rutile GeO2 in P42/mnm, Cu_{Ge} defect, charge -2, spin 1/2, about C2h symmetry, nucleus: Ge with 6 O at 1.79 to 1.93 Å, 3.44 Å from the atom with the most spin, mean of 4 alike by r2SCAN on HSE06 geometries (remark: the isotropic part lacks core polarization) => isotropic hyperfine coupling A_iso of the ⁷³Ge nucleus 7.03 MHz, uniaxial part (A∥ − A_iso)/2 of the Ge-73 hyperfine tensor -0.07 MHz
α-AlF3(01-12) at its fivefold site, ligand transfer F* + BCl3 → Cl* + BFCl2, which hands Cl to a top Al atom (originally bonded to 5 F), 1.92 nm² cell by HSE06-D3(BJ)//r2SCAN+rVV10 (remark: not checked against measurements; the ligand ends on another atom) => reaction energy from the deepest bound state found to the separated products 1.06 eV
β-Ga2O3 in C2/m, v_{Ga}-Zr_{Ga} pair, 4-fold O-coordinated Ga site (mean distance 1.84 Å) and 4-fold O-coordinated Ga site (mean distance 1.84 Å), total magnetic moment 1 μB for q = -1 and 0 μB for q = -2, metastable configuration for q = -1 by HSE06 (remark: it has rearranged away from the named sites; one charge is never the lowest (negative U); such values missed their lab check) => Franck–Condon relaxation energy in charge state -1 after a vertical transition from charge state -2 1.09 eV, Huang–Rhys factor S for relaxation in charge state -1 from the geometry of charge state -2 28, effective harmonic phonon energy of the q = -1 potential energy curve in the -1/-2 configuration coordinate diagram 33 meV, Franck–Condon relaxation energy in charge state -2 after a vertical transition from charge state -1 1.36 eV, Huang–Rhys factor S for relaxation in charge state -2 from the geometry of charge state -1 32, effective harmonic phonon energy of the q = -2 potential energy curve in the -1/-2 configuration coordinate diagram 37 meV
a 2-atom Nb cluster on bare Si(100), with buckled dimers (p(2×2)), lowest form found, unreacted with the surface by rev-vdW-DF2 (remark: the same calculation in r2SCAN+rVV10 missed its lab check; may include a change of the surface itself; the intact adatom is only metastable; rests on an intact structure that is metastable against reacting with the surface) => binding energy per atom relative to isolated adatoms (positive = bound) -0.09 eV, detachment energy of one atom to an isolated adatom -0.18 eV
HfO2 on (001) silicon, O atom (bonded to 1 H at 0.97 Å, 1 Si at 1.76 Å and 1 Hf at 2.22 Å; bonded to the added H; 0.8 Å into the amorphous HfO2 from the interface) at an O vacancy with added H (charge +3; 0.5 Å into the amorphous HfO2 from the interface) in a stack by r2SCAN ΔSCF on HSE06 geometries (remark: atoms' shifts narrowly missed their lab check; one small model of the interface; includes a wider rearrangement of the stack; atoms move off their sites; the passivant doesn't stay bonded at the defect) => O 1s chemical shift relative to the same atom in the absence of the defect 3.95 eV
W2C in P-31m, interstitial vanadium atom by PBEsol on r2SCAN geometries (remark: not checked against measurements) => heat of solution of V from bulk vanadium 3.90 eV
the reaction HCOOH* → HCOO* + H* on Rh(111) precovered with 2.5 Me-amd per nm², 1.57 nm² cell, Me-amd: N,N'-dimethylacetamidinate by harmonic transition-state theory on optB88-vdW//rev-vdW-DF2 (remark: the same calculation in rev-vdW-DF2 missed its lab check on clean surfaces' barriers; any barrier to entering the layer is left out) => log10 of the reactive sticking coefficient at 300 °C, neglecting site blocking by the layer 0.0
amorphous indium-zinc oxide (5:1 In:Zn), Zn atom (neighbours O at 2.01, 2.04, 2.07, 2.15 and 2.27 Å; nearest metal Zn at 2.68 Å), non-defective cell, melt-quench realization 3 by LAK ΔSCF on r2SCAN geometries (remark: not checked against measurements; a learned potential made the glass) => Zn 2p BE shift vs. mean Zn BE of the defect-free film 0.18 eV